DFT results

Within HSE06-D3(BJ), the band of the antisymmetric Si-O stretch of O bonded to two Si (one mode per cell) at the reacting site after the step O-H* + SiMe3(NMe2) → O-SiMe3* + HNMe2 on α-quartz SiO<sub>2</sub>(10-10), vicinal silanol density 7.6 nm⁻² (slab model with a cell area of 1.3 nm²) (remark: the product may have lower forms) is found to have a d<sub>avg</sub> of the bonds involved in the stretching mode of 1.639 Å.